Calculated properties

formula; space group; system; expt.; functional; remark; ΔE_f [eV]
Ta2W2GeSi7; Cm; neutral Si vacancy (site 4 of 7), 36-atom cell, from the pure elements; -; PBEsol; -; 2.85
Li3Cl2Br; P3m1, #156; Cl_{Br}⁰ (site 1 of 2), 36 atoms per supercell, pure elements as reference; -; PBE; -; -0.48
In; Fm-3m; neutral In vacancy, 27-atom cell, from the pure elements; In (I4/mmm): vacancy formation energy 0.48 eV (positron angular correlation); PBEsol; doubtful: it includes the strain energy of another functional's geometry; 0.67
WMoO6; P4cc; neutral W vacancy, 32-atom cell, from the pure elements; -; PBE+rVV10L; doubtful: it includes the strain energy of another functional's geometry; 17.80
SnGeSi2O8; C2/m, #12; Ge_{Si}⁰, 36 atoms per supercell, pure elements as reference; -; PBE; doubtful: it includes the strain energy of another functional's geometry; 2.83
Ge3SiO8; P2/m, #10; V_{Ge}⁰ (site 2 of 2), 48 atoms per supercell, pure elements as reference; -; r²SCAN+D3(BJ)-ATM; doubtful: it includes the strain energy of another functional's geometry; 12.59
MoWTe4; P21/m, #11; Mo_{Te}⁰ (site 1 of 4), 24 atoms per supercell, pure elements as reference; -; rVV10; -; 3.30
CoFe3B2; Fmm2, #42; Co_{Fe}⁰ (next to 4 B, 4 Co and 7 Fe), 36 atoms per supercell, pure elements as reference; -; PBE; -; 0.08
beta-Ge3N4; -; V_{Ge}⁰, supercell of 28 atoms, under germanium-rich conditions; -; PET-OMat-S (machine-learned potential); -; 8.87
GaCuS2; P4/mmm, #123; Cu_{S}⁰ (next to 2 Cu and 4 Ga), 32 atoms per supercell, pure elements as reference; -; PBE; doubtful: it includes the strain energy of another functional's geometry; 2.13
GeSi2; P3m1, #156; V_{Ge}⁰ (next to 4 Si), supercell of 36 atoms, under germanium-rich conditions; -; MACE-MPA-0 (machine-learned potential); -; 1.62
In3As2Sb; I-4m2, #119; As_{i}⁰, 30 atoms per supercell, pure elements as reference; -; PBEsol; doubtful; 2.13
AlInN2; Cm, #8; V_{In}⁰ (site 3 of 3), 36 atoms per supercell, pure elements as reference; -; r²SCAN; doubtful: it includes the strain energy of another functional's geometry; 5.93
Al3AsP2; P3m1; neutral Al vacancy (next to 3 As and 1 P), 24-atom cell, from the pure elements; -; r²SCAN; doubtful; 4.49
NbSi2; P3212, #153; V_{Si}⁰, supercell of 27 atoms, under silicon-rich conditions; -; SevenNet-l3i5 (machine-learned potential); -; 1.82
Al3Ga2In2P7; I-4m2, #119; In_{Ga}⁰, 28 atoms per supercell, pure elements as reference; -; PBEsol; -; 0.45